{"compound": "trigonal HfSnSe2Te2", "space_group": "P-3m1, trigonal", "method": "r²SCAN+D3(BJ)", "remark": "without LO-TO splitting", "maximum zone-center phonon frequency (no LO-TO splitting) [cm⁻¹]": 246}
{"compound": "rhombohedral CsNa2RhCl6", "space_group": "R-3, rhombohedral", "system": "pressure: 8 GPa", "method": "DFT-PBEsol", "average volume per atom [Å³/atom]": 21.4}